DFT results

## BaRhCu₂ in R3m, #160, (112̄0) slab, 6.4 Å thick film
HSEsol+SOC results
density of states within about 0.2 eV of the Fermi level: 0.374 states/eV per atom

## CoAuAgSn2 in P3m1, (11-20) surface, 8.7 Å film
vdW-DF2 results
density of states within about 0.2 eV of the Fermi level: 0.689 states/eV per atom
spin polarisation near the Fermi level: -17.74 %
largest spin moment on one atom: 0.877 μB

## La4AsTe3 in R-3m, (10-10) surface, 6.4 Å film
r²SCAN results
density of states within about 0.2 eV of the Fermi level: 0.720 states/eV per atom

## Ag₂AsSe₃ in Imm2, #44, (010) slab, 12.0 Å thick film
HSE06 results
density of states within about 0.2 eV of the Fermi level: 0.165 states/eV per atom